Computed values

compound & symmetry & system & functional & remark & top zone-centre optical mode [cm-1] \\
\hline
BaCuGe$_{3}$ & #107 & - & PET-OMat-S (machine-learned potential) & without LO-TO splitting & 194 \\
Zr$_{2}$TaN$_{3}$ & #71 & - & DFT-r2SCAN & without LO-TO splitting & 540 \\
Rb4TlF5 & I4 & - & PET-MAD-S 1.6 (machine-learned potential) & without LO-TO splitting & 215 \\
Gd$_{3}$RbNa$_{2}$S$_{6}$ & #12 & - & DFT-r2SCAN & without LO-TO splitting & 277 \\
AuPbAsO$_{4}$ & #2 & - & DFT-r2SCAN & without LO-TO splitting & 835 \\
Mg2Ga & P4/nmm & - & MACE-MPA-0 (machine-learned potential) & without LO-TO splitting & 270 \\
Li$_{2}$SrI$_{4}$ & #12 & - & DFT-r2SCAN & without LO-TO splitting & 306 \\
BaCdSn$_{2}$Se$_{4}$ & #12 & at the lattice parameters of PbCdSn$_{2}$Se$_{4}$ & DFT-PBEsol & without LO-TO splitting & 168 \\
In$_{3}$Al$_{2}$P$_{4}$Sb & #44 & - & DFT-PBEsol & without LO-TO splitting & 401 \\
SrPdCuGe2 & I-4m2 & - & DFT (LDA) & without LO-TO splitting & 227 \\
TiIrP & #216 & under an applied pressure of 2 GPa & DFT-r2SCAN & without LO-TO splitting & 298 \\
C11b Cr$_{2}$Al & #139 & ε_[100] = -1%, uniaxial & PET-OMat-S (machine-learned potential) & without LO-TO splitting & 373 \\
BaFeRhP$_{2}$ & #119 & - & DFT-r2SCAN & without LO-TO splitting & 401 \\
Rb$_{2}$HgSiSe$_{4}$ & #121 & at the lattice parameters of K$_{2}$HgSiSe$_{4}$ & DFT-HSE06 & without LO-TO splitting & 415 \\
SrGa2O4 & Pnma & - & DFT-r2SCAN & without LO-TO splitting & 636 \\
Sc$_{2}$C & #164 & ε$_{biax}$ = +1% in the (0001) plane, all other strains zero & DFT-HSE06 & without LO-TO splitting & 455 \\